BiOF in R-3m, No. 166, +4.5% shear strain between [1-100] and [0001] by HSE06+D3 → mean distance to the closest neighbouring atom 2.295 angstrom, shortest F nearest-neighbour distance 2.470 angstrom, longest F–X distance (X = first-shell neighbor) 3.071 angstrom
Sn₃Pb₃S₂Te₄ in Pm, No. 6 by GGA-PBEsol → ΔEf -0.37 eV/atom